CCSD(T)//PBE0-D3(BJ) run on gas-phase reaction GeCl3(OiPr) → GeHCl3 + Me2CO (remark: not checked against measurements) finished: one-step activation enthalpy at 298 K = 258.1 kJ mol⁻¹
HSE06 (relaxed in HSE06) + transition-state theory with r²SCAN prefactors run on H interstitial in 2:3:1 (In:Ga:Zn) amorphous In-Ga-Zn oxide, simulation cell of 174 atoms, sample ID 3 (remark: a learned potential made the glass; the activation energy is too high, to judge by measurements) finished: log10 of the defect diffusion coefficient in cm²/s for charge state +1 at 100 °C = -16.9, log10 of the defect diffusion coefficient in cm²/s for charge state +1 at 200 °C = -13.8, log10 of the defect diffusion coefficient in cm²/s for charge state +1 at 300 °C = -11.7, log10 of the defect diffusion coefficient in cm²/s for charge state +1 at 400 °C = -10.2
ωB97M-V//PBE0-D3(BJ) run on gas-phase reaction Li(NMe2) → Li + NMe2 (remark: not checked against measurements) finished: bond dissociation enthalpy at 298 K = 241.9 kJ mol⁻¹, ΔG (298 K, 1 bar) = 205 kJ mol⁻¹, ΔG (500 K, 1 bar) = 180 kJ mol⁻¹, ΔG (700 K, 1 bar) = 155 kJ mol⁻¹
r²SCAN molecular dynamics run on clean Pt(111) surface, one impact of a neutral 6.8 eV Xe atom, incidence angle 45° from the surface normal, impact parameters 1.08 and 1.87 Å to two top-layer Pt atoms, slab at 0 K, depth measured from the topmost host atom, positive inward (remark: one trajectory, not a mean) finished: kinetic energy of the projectile at t = 1.3 fs = 6.87 eV, kinetic energy of the projectile at t = 24 fs = 6.91 eV, kinetic energy of the projectile at t = 44.4 fs = 6.92 eV, kinetic energy of the projectile at t = 64.8 fs = 6.78 eV, kinetic energy of the projectile at t = 85.7 fs = 6.14 eV, kinetic energy of the projectile at t = 108.3 fs = 4.75 eV
r²SCAN+rVV10 with HSE06 band edges run on 3R-moly disulfide in R3m, Ga dopant on a Mo site (GaMo) (remark: such peaks were too low in GaN; this method missed its lab check on levels) finished: emission peak energy for radiative electron capture in charge state 0 = 0.95 eV
transition-state theory on rev-vdW-DF2//r²SCAN+rVV10 run on otherwise clean Si(001)-2×1, with one C atom just under the site, reaction H* + H* → H2(g) (recombinative desorption) at neighbouring atoms of two dimers in one row (Si-H and Si-H), 2.36 nm² cell (remark: r2SCAN+rVV10 missed its lab check on barriers; a bare dimer is flat rather than buckled in some state; a state with two lone dangling bonds may have a lower, spin-polarized form) finished: log10 of k in 1/s for the activated step at a temperature of 400 °C = -4.2, log10 of k in 1/s for the activated step at a temperature of 600 °C = -0.1, log10 of k in 1/s for the activated step at a temperature of 800 °C = 2.5, log10 of k in 1/s for the activated step at a temperature of 1000 °C = 4.3
TASK run on O vacancy with added 2 H near the interface of SiO2 on the polar faces of 4H-SiC, 0.9 Å from interface 1 on the amorphous SiO₂ side, Si-face (0001) 4H-SiC/SiO₂ interface (remark: one site in one model; one charge is only metastable; the same calculation in HSE06 missed its lab check) finished: E(+1/0) − E_V in terms of the 4H-SiC valence band edge = -1.00 eV
rev-vdW-DF2 run on H-terminated Si(110) (one H per surface Si atom), band of the symmetric C-H stretch of CH3 bonded to Si (3 modes per cell) at the reacting site after the step Si-H* + SiMe3(NMe2) → Si-SiMe3* + HNMe2, A_cell = 1.3 nm² (remark: the product may have lower forms) finished: harmonic freq. (intensity-weighted avg.) = 2928 cm-1
r²SCAN on HSE06 geometries run on beta-gallium sesquioxide in C2/m, Mg–vacancy defect pair (MgGa–VO), charge 0, spin 1/2, on the O site with 3 Ga at a mean 1.91 Å and the Ga site with 6 O at a mean 2.00 Å, about C1 symmetry, nucleus: O with 3 Ga at 1.84 to 1.95 Å, 1.84 Å from the atom with the most spin (remark: this charge is never the stable one; in a test radical the isotropic part was over 25% off the all-electron value) finished: ¹⁷O hyperfine coupling (A_xx + A_yy + A_zz)/3 = -49.4 MHz, ¹⁷O anisotropic hfi parameter (A∥ − a)/2 = -10.4 MHz
DFT-PBEsol run on polar orthorhombic (Pca21) HfO2 with Ga on 12.5% of the cation sites and Nb on 12.5% of the cation sites, stress-free, one quasi-random Hf24Ga4Nb4O64 cell, uniform polarization reversal with the polar and spacer layers swapping roles (remark: the same calculation in r2SCAN+rVV10 missed its lab check; real films switch at far lower fields) finished: theoretical intrinsic coercivity from the steepest slope of the polarization-reversal path, forward = 10.8 MV/cm, intrinsic coercive field from the maximum slope of the switching path, backward = 7.3 MV/cm
transition-state theory on r²SCAN+rVV10 (no better than guessing on published processes) run on bare molybdenum(110) versus amorphous SiO₂, OH coverage 4.1 nm⁻², initial uptake of MoO2Cl2 after the inhibitor (dimethylamino)trimethylsilane (100 Pa; a full layer wherever it stays), partial pressure of the precursor: 10 Pa (remark: this method missed its lab check on sticking probabilities; first steps on ideal surfaces, not a film's selectivity; one patch of a glass that a learned potential made; the slab has a lower form; this approach missed its lab check on selectivity; uptake on Mo(110) may be too high) finished: log10 of the Mo(110)/SiO₂ uptake rate ratio at 250 °C = 12.0
r²SCAN+rVV10 run on Ga-doped wurtzite Al₀.₇₅Sc₀.₂₅N with Ga on 16.7% of cation sites, (0001) film, ε_xx = ε_yy = +3%, single SQS cell (Al₂₈Sc₁₂Ga₈N₄₈) (remark: not checked against measurements) finished: a-axis lattice constant = 3.324 angstrom, c = 4.892 angstrom
r²SCAN+rVV10 run on polar orthorhombic (Pca21) HfO2 with Sn on 6.25% of the cation sites, (111) film at 0% biaxial strain, one quasi-random Hf30Sn2O64 cell, single domain, axis 1 the long one and 3 along the polarization as counted from fluorite (remark: not checked against measurements) finished: d33,f along the film normal = -2.04 pm/V
PBEsol at r²SCAN's lattice run on wurtzite beryllium monoxide in P6₃mc, B–Li defect pair (BBe–LiBe), charge 0, Cs symmetry, atom: the defect's B, with 4 O as neighbours finished: highest single-atom vibrational wavenumber with all other atoms frozen = 900 cm-1
ωB97X-D3(BJ) run on an intermediate of the gas-phase ligand exchange AlCl3 + AlH(CH3)2 → AlHCl2 + Al(CH3)2Cl, singlet, with both the old and the new bonds finished: Al-Cl bond length (bond that breaks during the reaction) = 2.23 angstrom, Mayer bond order for the aluminum–chlorine bond that undergoes cleavage in the reaction = 0.74, Al-H bond length (bond that breaks during the reaction) = 1.76 angstrom, Mayer bond order for the aluminum–hydrogen bond that undergoes cleavage in the reaction = 0.41, distance between the Al and H atoms that become bonded in the reaction = 1.67 angstrom, Mayer bond order of the Al–H bond formed in the reaction = 0.53
DFT (LDA) run on Ga-doped wurtzite Al₀.₇₅Sc₀.₂₅N with Ga on 8.33% of cation sites, (0001) thin film under 0% biaxial strain, one quasirandom Al₃₂Sc₁₂Ga₄N₄₈ supercell, monodomain state (remark: the same calculation in r2SCAN+rVV10 missed its lab check) finished: d33,f along the film normal = 9.76 pm/V
scalar-relativistic PBE0 run on isolated system of one neutral copper atom and one neutral tantalum atom, lowest-energy electronic solution found, head-on encounter, energy as E_CM (remark: not checked against measurements) finished: closest-approach distance at 300 eV = 0.856 angstrom, closest-approach distance at 1000 eV = 0.648 angstrom, closest-approach distance at 3000 eV = 0.4735 angstrom
HSE06 ΔSCF on r²SCAN+rVV10 geometries run on hydroxylated anatase TiO₂(001) at a terminal OH coverage of 4.7 nm⁻², surface Ti atom (bonded to 4 O, and to O of the adsorbate; 1.5 Å below the adsorbate-free surface's top heavy atom) beside the adsorbed product of the step OH* + CF3COOH → O2CCF3* + H2O, surface concentration Γ = 0.78 nm⁻² (remark: its lab check passed, but had no case like this; the real surface's full reconstruction is left out; the product may have lower forms; less sure for a transition metal in a compound) finished: Ti 2p3/2 core-level shift with respect to the substrate line = -0.11 eV
HSE06 ΔSCF on r²SCAN geometries run on boron nitride (BN) in F4̄3m, boron–nitrogen divacancy (VB–VN), charge -2, atom: B with 3 N at 1.55 Å, 1.5 Å from the defect (remark: such values missed their lab check, which had only other elements) finished: B 1s core-level shift relative to the perfect crystal = -1.54 eV
HSE06 ΔSCF on r²SCAN+rVV10 geometries run on α-cristobalite SiO2(101) with 4.9 single silanols per nm², O atom (in Cl3H2HfO3Sn; bonded to H and Sn; accepting an H bond from O) of the adsorbed product of the step Sn-O-H* + HfCl4 → Sn-O-HfCl3* + HCl (earlier: SnCl4 binds at O-H and loses Cl as HCl, then H2O replaces the grafted group's Cl with OH, releasing HCl (three times)), coverage 0.61 per nm² (remark: its lab check passed, but had no case like this; the product may have lower forms) finished: O 1s core-level binding energy (CLBE, from the surface's pre-adsorption vacuum level, aligned to one measured peak) = 538.69 eV, O 1s core-level shift with respect to the substrate line = 0.74 eV
DFT-r2SCAN run on amorphous In-Ga mixed oxide with a molar In-to-Ga ratio of 1:2, Ga atom (bonded to 4 O at 1.81 to 1.86 Å), defect-free, melt-quenched sample 2 (remark: such values missed their lab check; a learned potential made the glass) finished: ⁷¹Ga C_Q = 11.5 MHz, EFG tensor asymmetry = 0.39
RPA+rSE@PBEsol//r²SCAN+rVV10 run on NH₃/InP(110), clean surface, coverage 0.68 × 10¹⁴ cm⁻², molecular state (remark: this method missed its lab check) finished: adsorption energy (negative if bound) = -1.18 eV
r²SCAN+rVV10 run on V grown pseudomorphically on Pd(100) (remark: this method missed its lab check on wetting; the slab's magnetism may be an artefact) finished: ΔE_f (ML 1) per atom vs. unstrained bulk metal, negative for wetting = 0.06 eV, ΔE_f (ML 2) per atom vs. unstrained bulk metal = -0.11 eV, ΔE_f (ML 3) per atom vs. unstrained bulk metal = 0.26 eV, difference in surface energy between the 1 ML-covered and clean substrate, film atoms referenced to the bulk metal = 0.13 J m-2, monolayer binding energy per adatom, relative to atoms in vacuum, for the first ML (> 0 if bound) = 4.85 eV, E_buried − E_overlayer per film atom, for the first monolayer under the top substrate layer = -1.08 eV
rev-vdW-DF2 run on acac adsorbed on Al/Ni-terminated NiAl(110) precovered with 6.4 O per nm², 0.94 nm² cell, acac: acetylacetonate (remark: the search may have missed a lower arrangement of the layer) finished: q_Bader(ads) = -1.07 e, ΔWF on adsorption = -1.63 eV, highest-frequency harmonic mode of the adsorbate = 3116 cm-1